Simulation summary

When H<sub>2</sub> on the bare In<sub>0.5</sub>Ga<sub>0.5</sub>As(110) surface (molecular adsorption, coverage 0.69 nm⁻²) is calculated with r2SCAN+rVV10 (remark: the alloy is an ordered stand-in), the shortest non-bonded adsorbate H to surface In distance is 2.86 Å and the largest Δd(H-H) on adsorption is 0.007 Å.